With PET-OMat-S+D3(BJ) (machine-learned potential), we obtain for CHI3 (P63) (at 3 GPa) a volume of 24.1 Å³ per atom.